At the r2SCAN level, the (10-11) surface plane of rhombohedral intermetallic PdNi [R-3m] (d_slab = 4.6 Å) shows a net moment of 0.57 μB/atom. According to RPBE, Hf7ZrN8 [P-6m2] has a density of states within about 0.4 eV of the Fermi level of 0.234 states/eV per atom. According to PW91, the neutral point defect V_C in cubic Mg3CTe [Pm-3m] (40-atom host supercell, chemical potentials taken from the elemental phases) (remark: doubtful: it includes the strain energy of another functional's geometry) has a defect formation energy of 1.83 eV. At the HSE06@PBE level, CuAu-ordered AlGaN2 [P-4m2] shows a calculated band gap of 3.95 eV.